DFT results

gas-phase reaction CH3C(CH2)CH3 → CH3C(CH2)CH2 + H; a collision-limit estimate on PBE0-D3(BJ) with Lindemann falloff (remark: not checked against measurements); log10 of the upper limit to the rate constant in s⁻¹ at 300 °C in 100 Pa of N$_{2}$ -15.3